Simulation summary

low-density amorphous InGaZnO$_{4}$ (4.75 g/cm³), O atom (bonded to 2 In and 1 Zn; 3.63 Å from the defect) at an O vacancy holding two H (charge +2; as one H on metal and a hydroxyl; the missing O was bonded to 1 In and 3 Zn; nearest metals Zn at 1.9 Å, In at 1.9 Å, Zn at 2.0 Å, Zn at 3.1 Å and Zn at 3.2 Å)
functional: r2SCAN meta-GGA
remark: such values missed their lab check; a learned potential made the glass; the sign means little, as η is near 1
¹⁷O quadrupolar coupling constant C_Q: 3.50 MHz
electric-field-gradient (EFG) asymmetry η: 0.97